Simulation summary

r2SCAN meta-GGA run on Pd3Cu2Au2 in C2/m finished: bulk modulus B = 170 GPa
r2SCAN meta-GGA run on RhPt2Sn4 in C2/m finished: bulk modulus B = 99 GPa
r2SCAN+rVV10 run on C₁₀H₁₄Cl₂CoN₂O₂ in P1̄, no. 2 finished: bulk modulus B = 20 GPa
r2SCAN meta-GGA run on MnTiYGe₂ in I4̄m2, no. 119 finished: bulk modulus B = 89 GPa
r2SCAN+rVV10 run on Ga2TeSeS in Cc finished: bulk modulus B = 34 GPa
r2SCAN meta-GGA run on Y₃Si₆N₁₁ in P4bm, no. 100 finished: bulk modulus B = 153 GPa
r2SCAN meta-GGA run on IrCrSc₂O₈ in Cmmm, no. 65 finished: bulk modulus B = 207 GPa
r2SCAN meta-GGA run on ZnWN2 in P63mc finished: bulk modulus B = 269 GPa
r2SCAN meta-GGA run on Yb2Pd2Cd in P4/mbm finished: bulk modulus B = 73 GPa
r2SCAN meta-GGA run on Pd₄CaSr₂Sb₃ in P4̄m2, no. 115 finished: bulk modulus B = 72 GPa
r2SCAN meta-GGA run on CuNi₂Sr in R3̄m, no. 166 finished: bulk modulus B = 76 GPa
r2SCAN meta-GGA run on BiY₆P₃S₂ in C2/m, no. 12 finished: bulk modulus B = 84 GPa